First-principles data

r²SCAN+U run on Ni6SiO8 (space group Fm-3m) finished: formation energy ΔE_cp relative to the most competing phases = 16 meV per atom